DFT results

- orthorhombic Zn₃SSeTe(100) surface (Imm2), film 4.0 angstroms in thickness: DFT-PBEsol ionization potential 5.2 eV
- trigonal CdSr₂O₃(101̄0) surface (P3̄m1), film 15.4 angstroms in thickness: SCAN+rVV10 (remark: doubtful: the cells may differ in a second way, such as a distortion that only some of them made, so their differences needn't come from the stated change) ionization potential 3.7 eV
- monoclinic SnHf₂SSe₅ (Cm), ultrathin sheet, number of layers: 2: DFT (LDA) ionization potential 6.1 eV
- AlLiP₂S₆, ultrathin sheet: DFT-r2SCAN ionization potential 6.8 eV
- tetragonal InMg₂NaSe₄(100) surface (I4̄2m), film 6.2 angstroms in thickness: DFT-HSE06 ionization potential 6.0 eV
- monoclinic Mg₂GeSi₂O₈(001) surface (C2/m), film 15.2 angstroms in thickness: DFT-r2SCAN ionization potential 6.9 eV
- monoclinic Bi₂AgO₃F(010) surface (P2₁/m), film 8.9 angstroms in thickness: DFT-r2SCAN ionization potential 5.1 eV
- orthorhombic TaZrN₃(100) surface (Pnma), film 8.6 angstroms in thickness: DFT-PBEsol ionization potential 5.5 eV
- α-ZrI₂, ultrathin sheet, 1L: HSE06+D3 ionization potential 4.4 eV
- Rb2TeO2F4 (I4/m), (101) surface, 5.1 Å film: HISS+SOC ionization potential 8.2 eV
- MgPbS2 (C2/m), (100) surface, 14.0 Å film: mBEEF ionization potential 4.6 eV
- hexagonal CuAuBa₂As₂(112̄0) surface (P6̄m2), film 11.0 angstroms in thickness: DFT-HSE06 ionization potential 3.5 eV